Computed values

Crystal & System & Theory & Sc–O(leaving group) Wiberg bond index & IAO partial charge of the central Sc [e] & q_IAO(leaving O) [e] \\
\hline
the first intermediate in the aqueous cleavage of the Sc-O bond of Sc(OH)2(H2O)-OSc(OH)2(H2O) (a cluster model of Sc2O3) by H2O2 (keeping its O-O bond) & 3 further explicit waters, etchant at 1 mol/L, a path on which the metal first binds the new group; at this point: with the bond whole and a new group other than water on the metal & ωB97M-V/SMD//B3LYP-D4 & 0.46 & 1.32 & -0.82 \\
third saddle point along the aqueous H2O2-mediated Sc-O bond breaking of Sc(OH)F(H2O)-OSc(OH)2(H2O) (cluster model for Sc2O3), with H2O2 keeping its O-O bond & 3 further explicit waters, etchant at 1 mol/L, a path on which the metal first binds the new group; at this point: Sc-O breaks & ωB97M-V/SMD//B3LYP-D4 & 0.07 & 1.46 & -0.84 \\